Simulation summary

With r2SCAN meta-GGA, we obtain for BaNb2O6 in #51 a ΔE_f of -3.10 eV atom⁻¹.
With G₀W₀@r²SCAN, we obtain for K2NiF4-type Ca2SiO4 in #139 a bandgap calculated with G0W0 of 7.45 eV.
Calculations on dilute-limit Bi incorporation in B27 HfB with r2SCAN meta-GGA yield a solution enthalpy ΔH_sol of bismuth of 3.84 eV, a heat of solution of bismuth at its solubility limit of 4.49 eV and a ΔV per Bi atom of 21.6 Å³.
With r²SCANh, we obtain for Tl8Ti8W7O34(SO6)F8 in #5 a cell volume per atom of 14.5 Å³ per atom.
Calculations on Ca16AgSi7O32 in Cm with r2SCAN meta-GGA yield a shear modulus G of 49 GPa and a tensile modulus of 125 GPa.
With the Wannier-Mott model (on r²SCAN's masses and permittivity), we obtain for HgCd3Se4 in #215 (remark: by the Wannier-Mott model) a calculated exciton binding energy included in the optical gap of 0.01 eV.
Calculations on stibnite-type BiSbSe3 with r²SCAN+rVV10 yield a ΔE for the lowest-energy site swap of two unlike atoms of 0.01 eV.
Calculations on Y16FeSe15S16 in #1 with r2SCAN meta-GGA (remark: the magnetic order is undecided) yield a maximum local magnetic moment of 2.92 μ_B, a magnetic polarization J of 0.03 T, a magnitude of the spin polarization at the Fermi level of 9 % and an energy of the lowest non-ferromagnetic order relative to the ferromagnetic state of 0.0 meV per magnetic atom.
With r2SCAN meta-GGA, we obtain for Au7Sb in #225 a magnetic moment of 0.00 μ_B/atom.
With r²SCAN+U, we obtain for Ca3Fe2Si4O14 in C2/c a ΔE_f of -2.94 eV atom⁻¹.
With r2SCAN meta-GGA, we obtain for Sr2AgAl7 in #99 a magnetic moment of 0.00 μ_B/atom.
With r2SCAN meta-GGA, we obtain for Pr2CuGa3 in #156 a shear modulus G of 26 GPa and a tensile modulus of 68 GPa.
Calculations on interstitial H in Pd3Te4 in #12 with r2SCAN meta-GGA yield a H binding energy (one added atom) of -0.79 eV, a change in cell volume induced by one extra hydrogen atom of 5.9 Å³ and a change in the cell's net magnetic moment due to a single hydrogen interstitial of 0.00 μ_B.
Calculations on orthorhombic PbZrO3 with a fit to the RPA's screening (on r²SCAN's bands) yield an inverse screening length μ of 1.34 Å⁻¹.
Calculations on interstitial S in tetragonal V5Si3 with r2SCAN meta-GGA yield a S binding energy (one added atom) of -2.15 eV, a change in cell volume induced by one extra sulfur atom of 14.9 Å³ and a change in the cell's net magnetic moment due to a single sulfur interstitial of 0.00 μ_B.
Calculations on the (20-1) surface of CaGe(PO4)2 in C2/c with r2SCAN meta-GGA yield a surface energy γ of 0.90 J m⁻².
With HSE06 hybrid DFT, we obtain for cubic Na3SbSe4 in I-43m a calculated direct band gap of 1.93 eV.
Calculations on RbCu4Se3(102) surface in #123 with r2SCAN meta-GGA yield a r2SCAN-calculated energy of nondissociative adsorption of N2 of -0.10 eV.
Calculations on Lu5Pd2Bi in #140 with r²SCAN+rVV10 yield a ΔE_f of -0.73 eV atom⁻¹.
With HSE06 hybrid DFT, we obtain for CaB4O6F2 in #2 a calculated band gap E_g of 7.73 eV.
Calculations on YB3O6(100) surface in #5 with r2SCAN meta-GGA yield a surface energy γ of 0.84 J m⁻².
Calculations on Th5Tc3 in #193 with GGA-PBEsol yield a cell volume per atom of 24.2 Å³ per atom.
Calculations on K8Pb3HgCl16 in #12 with r²SCAN+rVV10 yield a volumetric mass density of 3.37 g/cm³, a decomposition energy (negative if stable) of 13 meV/atom and a cohesive energy of 3.25 eV atom⁻¹.
Calculations on the (001) surface of La2SnTe in C2/c with r2SCAN meta-GGA (remark: on (001), next to La) yield a H2 dissociation barrier relative to the adsorbed molecule at the r2SCAN level of 0.39 eV, a ΔE‡_diss from H2(g) (r²SCAN) of 0.229 eV and a transition-state energy E_TS for dissociative adsorption of H2 (r²SCAN) of 0.23 eV.